Computed values

Within PBEsol on HSE06 geometries, a Zn–F defect pair (Zn_Si–Fᵢ) in diamond cubic Si (charge +1, spin 1, about Cs symmetry, nucleus: Si with 4 Si at 2.34 to 2.36 Å, 5.76 Å from the atom with the most spin) (remark: the ground state is unsure; not fully relaxed; sensitive to the k-mesh) is found to have a net spin within the atom's Voronoi cell of 0.013 electrons.